DFT results

## monoclinic Ga₁₁Si₃₆BC₃₆N₁₂ [Cm]
r2SCAN results
net moment: 0.00 μB per atom

## rhombohedral Sb₆O₈Se [R-3]
HSE06 results
net moment: 0.00 μB per atom

## Cd2Ge2SbAs3 [C2]
r2SCAN+rVV10 results
net moment: 0.00 μB per atom

## MnNi3Ge2 [P63/mmc]
r2SCAN+rVV10 results
net moment: 0.00 μB per atom

## monoclinic TaHf₈Te₇Se₃₂ [C2/m]
vdW-DF-cx results
remark: the magnetic order is undecided
net moment: 0.02 μB per atom

## Al31BSb16P16 [C2]
HSEsol results
net moment: 0.00 μB per atom

## orthorhombic W₃Gd₂O₁₂ [Pbcn]
r2SCAN results
remark: the magnetic order is undecided
net moment: 0.00 μB per atom

## trigonal Ca₂SrP₂ [P-3m1]
r2SCAN+rVV10 results
net moment: 0.00 μB per atom

## chalcopyrite SnBeAs₂
r2SCAN results
net moment: 0.00 μB per atom

## tetragonal TcV₈Y₇O₃₂ [I-4]
r2SCAN results
remark: the magnetic order is undecided
net moment: 0.08 μB per atom

## cubic GaAuSr [P2₁3]
r2SCAN+rVV10 results
net moment: 0.00 μB per atom

## tetragonal AlAg₂BS₄ [I-4]
r2SCAN results
net moment: 0.00 μB per atom